BaOs2Si2 (space group I4/mmm)
functional: r²SCAN
net spin moment: 0.00 μB/atom

Pb4Mg2Nb3SbO20 (space group Cm)
functional: r²SCAN
E_form: -1.98 eV atom⁻¹

KNiMnSbO6 (space group P6322)
functional: r2SCAN+U
incompressibility: 63 GPa

Hf2N3H2 (space group R-3m)
functional: rev-vdW-DF2
net spin moment: 0.00 μB/atom

Ba2CuPaO6 (space group Fm-3m)
functional: r²SCAN
net spin moment: 0.00 μB/atom

ZnGa2GeAs4 (space group I-4)
functional: r2SCAN+rVV10
incompressibility: 74 GPa

Be5TiN4 (space group Pmma)
functional: r²SCAN
shear modulus G: 188 GPa
Young's modulus: 443 GPa

Ta3W13SnBi (space group I4mm)
functional: r²SCAN
net spin moment: 0.00 μB/atom

HfPt4 (space group I4/m)
functional: r²SCAN
density: 19.75 g/cm³
cohesive energy per atom: 6.60 eV atom⁻¹
electronic DOS g(E_F): 0.953 per eV per atom

HfTi7O16 (space group P-42m)
functional: r²SCAN
area-weighted mean surface energy from the Wulff construction: 0.84 J m⁻²
flatness of the equilibrium crystal shape: 1
elongation of the crystal's equilibrium form: 1.27
sphericity of the Wulff shape: 0.88
nanoparticle formation energy (size 5 nm): -3.288 eV atom⁻¹

(0001)-oriented Li2SnF6 surface (space group P-31m), against: Si
functional: r2SCAN+rVV10
VBM depth below vacuum (semi-local functional): 10.52 eV
χ (semilocal DFT): 4.31 eV

K16Mo7O29 (space group Pm)
functional: r²SCAN
density: 2.89 g/cm³
energy relative to the most stable decomposition products: 41 meV atom⁻¹
cohesive energy per atom: 4.80 eV atom⁻¹

(110)-oriented Pt5Ga3 surface (space group Cmmm), alternative termination
functional: r²SCAN
surface energy: 1.34 J m⁻²

Cu2ZnGe5P8 (space group P-4)
functional: r²SCAN
V/N: 19.3 Å3/atom

Bi4Ti3O12 (space group Cc)
functional: HSE
net spin moment: 0.00 μB/atom

Zr4TiC5 (space group C2/m)
functional: r²SCAN
net spin moment: 0.00 μB/atom

Sr12Ca4BiAs3Te10 (space group Pm)
functional: r2SCAN+rVV10
E_form: -1.79 eV atom⁻¹

Y3ZnPO3F2 (space group P4/nmm)
functional: r²SCAN
incompressibility: 111 GPa

WReSi4 (space group Cmmm)
functional: r²SCAN
net spin moment: 0.00 μB/atom

(100)-oriented SrPb2Hf2S7 surface (space group Cmc21)
functional: r²SCAN
surface energy: 0.16 J m⁻²

(001)-oriented BaAu2SnSe4 surface (space group P-421c)
functional: r²SCAN
ionization potential (IP): 5.92 eV

CsInBr3 (space group P21/c)
functional: HSE06+D3
net spin moment: 0.00 μB/atom

Ti2Nb4N3Cl6 (space group C2/m)
functional: r2SCAN+D4
E_form: -1.58 eV atom⁻¹

tetragonal GeS2 (space group I-42d)
functional: r2SCAN+rVV10
incompressibility: 27 GPa
measured: GeS2 (amorphous): bulk modulus 13.5 GPa